formula; space group; system; functional; remark; defect formation energy [eV]
MoCr4Ir; F-43m; point defect Ir_Cr⁰, 24-atom cell, from the pure elements; SCAN; doubtful: it includes the strain energy of another functional's geometry; -0.57
LiLaC2O6; C2/c; neutral O interstitial, 40-atom cell, from the pure elements; HSE06; doubtful: it includes the strain energy of another functional's geometry; 1.89
YSc2Al3N6; P-3m1; point defect Sc_Y⁰, 48-atom cell, from the pure elements; optB88-vdW; doubtful: it includes the strain energy of another functional's geometry; -1.33
Ti6AuAs2; P31m; neutral Ti vacancy (6-fold site), 27-atom cell, from the pure elements; mBEEF; doubtful: it includes the strain energy of another functional's geometry; 1.93
Ti3Al; P63/mmc; point defect V_Al⁰, 24-atom cell, Al-rich; LDA; doubtful: it includes the strain energy of another functional's geometry; 4.11
Zr4PdAg; P4/mmm; point defect Pd_Ag⁰, 24-atom cell, from the pure elements; r2SCAN; -; -1.04
BaPdSb2; P21/m; neutral Pd vacancy, 32-atom cell, from the pure elements; optB88-vdW; -; 0.89
NbSn2S6; R-3; neutral Li interstitial, 36-atom cell, from the pure elements; r2SCAN+D3(BJ); -; -2.64
Y2SiMoO8; C2; point defect V_Y⁰ (site 1 of 2), 24-atom cell, from the pure elements; r2SCAN; -; 14.36
PuPb2; I41/amd; point defect C_i⁰, 24-atom cell, Pb-rich; SOGGA11; doubtful: it includes the strain energy of another functional's geometry; 0.59
MnPt7; I4/mmm; point defect V_Mn⁰, 32-atom cell, Mn-rich; PBEsol; -; 1.75
ZrSnS2Se2; Cc; point defect V_S⁰ (3-fold site), 24-atom cell, from the pure elements; PET-MAD-S 1.6 (machine-learned potential); -; 1.70
Pt5Sn; C2/m; neutral B interstitial, 36-atom cell, Pt-rich; PBEsol; -; -0.15
Ni2AgCuAl6; P3m1; point defect Al_Ni⁰ (site 1 of 2), 40-atom cell, from the pure elements; r2SCAN; doubtful; 2.61
Ta2V3Sn; P63/mmc; point defect Ta_Sn⁰, 36-atom cell, from the pure elements; HSE06; doubtful: it includes the strain energy of another functional's geometry; -0.50
Sc2Rh5GaB2; P4/mbm; point defect B_Ga⁰, 40-atom cell, from the pure elements; GAM; doubtful: it includes the strain energy of another functional's geometry; 2.51